HSE06+D3(BJ) run on C₁₂H₁₁Cl₃CoN₆ (space group P1̄), at p = 0.5 GPa finished: net magnetic moment = 0.09 μB per atom